Simulation summary

We ran HSEsol on a (10-10) slab of AuCuSn2 (#164) (11.0 Å film) (remark: doubtful: it includes the strain energy of another functional's geometry) and found that its surface energy per unit area is 0.83 J/m^2. When a (101) slab of MoRu3Si2 (#123) (11.0 Å film) is calculated with hybrid DFT (HSE06) (remark: doubtful: it includes the strain energy of another functional's geometry), the surface energy per unit area is 2.96 J/m^2.